Simulation summary

Q: What does r2SCAN give for V_O-V_Hf in baddeleyite-type hafnium(IV) oxide (at the O site with 3 Hf neighbors (average distance 2.08 Å), spin moment 1 μB in the -1 charge state and 0 μB in the -2 charge state) (remark: one charge is never the lowest (negative U); the host also self-traps holes; from an extrapolated curve; such barriers missed their lab check, and real ones can be far lower)?
A: The classical capture barrier from the configuration-coordinate curves (hole capture at charge -2) is 0.03 eV and the Marcus capture barrier (hole capture at charge -2) is 0.05 eV.

Task: estimate the DD-r2SCAN result for vanadium substituting for Ti in rutile titanium(IV) oxide (total magnetization (μB): 0 for q = +1, 1 for q = 0) (remark: depends on the cell's size; from an extrapolated curve; such barriers missed their lab check, and real ones can be far lower).
Answer: classical capture barrier from the configuration-coordinate curves (electron capture at charge +1) 0.04 eV

Task: estimate the HSE06 result for H_i-C_O in hafnium zirconate (Pc, no. 7) (on the O sublattice with 1 Hf and 2 Zr neighbours, average bond length 2.11 Å, total magnetization 0 μB for q = +1 and 1 μB for q = 0) (remark: a lower electronic state was found; one charge is never the lowest (negative U); the carrier changes its orbital on the way; one vibration describes it poorly; the host also self-traps holes; such barriers missed their lab check, and real ones can be far lower).
Answer: classical capture barrier from the configuration-coordinate curves (hole capture at charge 0) 0.24 eV

Q: What does HSE06 give for Sn_Ga-Li_Zn in indium gallium zinc oxide (P2/m, no. 10) (cation-ordered structure, total magnetic moment 1 μB for q = +1 and 0 μB for q = 0) (remark: the carrier changes its orbital on the way; such barriers missed their lab check, and real ones can be far lower)?
A: The classical capture barrier from the configuration-coordinate curves (electron capture at charge +1) is 0.48 eV.

Q: What does DD-r2SCAN give for Ir_Sn in tetragonal rutile tin(IV) oxide (total magnetization (μB): 2 for q = +1, 1 for q = 0) (remark: such barriers missed their lab check, and real ones can be far lower)?
A: The classical capture barrier from the configuration-coordinate curves (electron capture at charge +1) is 0.41 eV, the Marcus capture barrier (electron capture at charge +1) is 0.41 eV, the classical capture barrier from the configuration-coordinate curves (hole capture at charge 0) is 0.79 eV and the Marcus capture barrier (hole capture at charge 0) is 0.75 eV.

Task: estimate the r2SCAN result for C on Si's site next to a vacancy of Si in 4H-SiC (P63mc) (on the hexagonal site of Si and the quasi-cubic site of Si, net spin 2 μB at charge -2 and 1 μB at charge -3) (remark: the spin is unsure; such barriers missed their lab check, and real ones can be far lower).
Answer: classical capture barrier from the configuration-coordinate curves (electron capture at charge -2) 0.01 eV and Marcus capture barrier (electron capture at charge -2) 0.01 eV

Task: estimate the HISS result for Rh_In in bixbyite diindium trioxide (at the In site with 6 O neighbors (average distance 2.18 Å), spin moment 1 μB in the +1 charge state and 0 μB in the 0 charge state) (remark: such barriers missed their lab check, and real ones can be far lower).
Answer: classical capture barrier from the configuration-coordinate curves (electron capture at charge +1) 0.37 eV and Marcus capture barrier (electron capture at charge +1) 0.39 eV

Task: estimate the r2SCAN result for Fe_i-C_Si in diamond cubic elemental silicon (total spin moment of 3 μB in the +1 charge state and 2 μB in the 0 charge state, with a metastable structure in the 0 charge state) (remark: the pair isn't bound at some charges; from an extrapolated curve; such barriers missed their lab check, and real ones can be far lower).
Answer: classical capture barrier from the configuration-coordinate curves (hole capture at charge 0) 0.26 eV

Q: What does r2SCAN give for As_i in cubic gallium monoarsenide (total spin moment of 0 μB in the +1 charge state and 1 μB in the 0 charge state, with a metastable structure in the 0 charge state) (remark: one vibration describes it poorly; such barriers missed their lab check, and real ones can be far lower)?
A: The classical capture barrier from the configuration-coordinate curves (electron capture at charge +1) is 0.27 eV and the classical capture barrier from the configuration-coordinate curves (hole capture at charge 0) is 0.08 eV.

Q: What does HISS give for V_O-Ga_Zn in B4 zinc monoxide (total spin moment of 0 μB in the +3 charge state and 1 μB in the +2 charge state, with a metastable structure in the +3 charge state) (remark: one charge is never the lowest (negative U); the pair isn't bound at some charges; from an extrapolated curve; such barriers missed their lab check, and real ones can be far lower)?
A: The classical capture barrier from the configuration-coordinate curves (electron capture at charge +3) is 0.04 eV, the Marcus capture barrier (electron capture at charge +3) is 0.02 eV and the Marcus capture barrier (hole capture at charge +2) is 0.02 eV.

Q: What does HISS give for Se_O in β-gallium sesquioxide (C2/m, no. 12) (at the O site with 3 Ga neighbors (average distance 1.91 Å), spin moment 1 μB in the +1 charge state and 0 μB in the 0 charge state) (remark: one charge is never the lowest (negative U); the host also self-traps holes; such barriers missed their lab check, and real ones can be far lower)?
A: The classical capture barrier from the configuration-coordinate curves (hole capture at charge 0) is 0.26 eV and the Marcus capture barrier (hole capture at charge 0) is 0.18 eV.

Task: estimate the HISS result for Os_Ti in antiferrodistortive strontium titanium trioxide (total magnetization (μB): 2 for q = 0, 1 for q = -1) (remark: depends on the cell's size; may include a distortion of the host itself; from an extrapolated curve; such barriers missed their lab check, and real ones can be far lower).
Answer: classical capture barrier from the configuration-coordinate curves (hole capture at charge -1) 2.31 eV

Task: estimate the HISS result for Al on Si's site next to interstitial H in β-Si3N4 (P63/m) (net spin 0 μB at charge 0 and 1 μB at charge -1, in a metastable form at charge -1) (remark: one charge is never the lowest (negative U); from an extrapolated curve; such barriers missed their lab check, and real ones can be far lower).
Answer: classical capture barrier from the configuration-coordinate curves (electron capture at charge 0) 0.28 eV and Marcus capture barrier (electron capture at charge 0) 0.31 eV

Q: What does DD-r2SCAN give for Ni_La in hexagonal lanthanum sesquioxide (total magnetization (μB): 4 for q = +1, 3 for q = 0) (remark: the same atoms are lower as another defect; the host also self-traps holes; from an extrapolated curve; such barriers missed their lab check, and real ones can be far lower)?
A: The classical capture barrier from the configuration-coordinate curves (hole capture at charge 0) is 0.01 eV.

Task: estimate the r2SCAN result for V_O in wurtzite beryllium monoxide (P63mc, no. 186) (total magnetization (μB): 0 for q = -2, 1 for q = -3) (remark: a lower electronic state was found; one charge is never the lowest (negative U); one vibration describes it poorly; such barriers missed their lab check, and real ones can be far lower).
Answer: classical capture barrier from the configuration-coordinate curves (electron capture at charge -2) 0.22 eV and Marcus capture barrier (electron capture at charge -2) 0.22 eV

Q: What does r2SCAN give for F on O's site next to interstitial H in α-quartz SiO2 (P3221) (net spin 1 μB at charge +1 and 0 μB at charge 0) (remark: one charge is never the lowest (negative U); one vibration describes it poorly; such barriers missed their lab check, and real ones can be far lower)?
A: The classical capture barrier from the configuration-coordinate curves (electron capture at charge +1) is 1.81 eV.

Q: What does DD-r2SCAN give for Ag_Al in alpha-aluminum(III) oxide (total magnetization (μB): 1 for q = -1, 0 for q = -2) (remark: from an extrapolated curve; such barriers missed their lab check, and real ones can be far lower)?
A: The classical capture barrier from the configuration-coordinate curves (hole capture at charge -2) is 1.91 eV.

Task: estimate the HSE06 result for Cu on Hf's site in HfSiO4 (I41/amd) (net spin 2 μB at charge -1 and 1 μB at charge -2) (remark: the carrier changes its orbital on the way; from an extrapolated curve; such barriers missed their lab check, and real ones can be far lower).
Answer: classical capture barrier from the configuration-coordinate curves (hole capture at charge -2) 0.02 eV

Q: What does r2SCAN give for C on Ge's site next to P on Ge's site in diamond-cubic Ge (Fd-3m) (net spin 1 μB at charge 0 and 0 μB at charge -1) (remark: the pair isn't bound at some charges; from an extrapolated curve; such barriers missed their lab check, and real ones can be far lower)?
A: The classical capture barrier from the configuration-coordinate curves (hole capture at charge -1) is 0.20 eV.

Q: What does DD-r2SCAN give for V_Ge in alpha-quartz germanium(IV) oxide (total spin moment of 0 μB in the 0 charge state and 1 μB in the -1 charge state, with a metastable structure in the -1 charge state) (remark: one charge is never the lowest (negative U); from an extrapolated curve; such barriers missed their lab check, and real ones can be far lower)?
A: The classical capture barrier from the configuration-coordinate curves (electron capture at charge 0) is 0.05 eV, the Marcus capture barrier (electron capture at charge 0) is 0.05 eV and the Marcus capture barrier (hole capture at charge -1) is 2.47 eV.

Task: estimate the HISS result for V_Ga in zinc-blende gallium monophosphide (F-43m, no. 216) (total magnetization (μB): 2 for q = -1, 1 for q = -2) (remark: the carrier changes its orbital on the way; from an extrapolated curve; such barriers missed their lab check, and real ones can be far lower).
Answer: classical capture barrier from the configuration-coordinate curves (electron capture at charge -1) 0.88 eV

Q: What does HSE06 give for H_i-Al_Ga in wurtzite gallium mononitride (total magnetization (μB): 1 for q = 0, 0 for q = -1) (remark: one charge is never the lowest (negative U); the pair isn't bound at some charges; from an extrapolated curve; such barriers missed their lab check, and real ones can be far lower)?
A: The classical capture barrier from the configuration-coordinate curves (hole capture at charge -1) is 0.43 eV.

Q: What does DD-r2SCAN give for Sc_Ce in ceria (ceric oxide) (total magnetization (μB): 1 for q = 0, 0 for q = -1) (remark: from an extrapolated curve; such barriers missed their lab check, and real ones can be far lower)?
A: The classical capture barrier from the configuration-coordinate curves (electron capture at charge 0) is 0.28 eV, the Marcus capture barrier (electron capture at charge 0) is 0.49 eV, the classical capture barrier from the configuration-coordinate curves (hole capture at charge -1) is 0.00 eV and the Marcus capture barrier (hole capture at charge -1) is 0.02 eV.

Q: What does HSE06 give for Au_Zr in baddeleyite (zirconium(IV) oxide) (total spin moment of 1 μB in the +2 charge state and 0 μB in the +1 charge state, with a metastable structure in the +1 charge state) (remark: the host also self-traps holes; such barriers missed their lab check, and real ones can be far lower)?
A: The classical capture barrier from the configuration-coordinate curves (hole capture at charge +1) is 0.12 eV.

Q: What does HISS give for Se_C in carbon (Fd-3m, no. 227) (total spin moment of 1 μB in the -1 charge state and 0 μB in the -2 charge state, with a metastable structure in the -1 charge state) (remark: such barriers missed their lab check, and real ones can be far lower)?
A: The classical capture barrier from the configuration-coordinate curves (electron capture at charge -1) is 0.05 eV and the Marcus capture barrier (electron capture at charge -1) is 0.02 eV.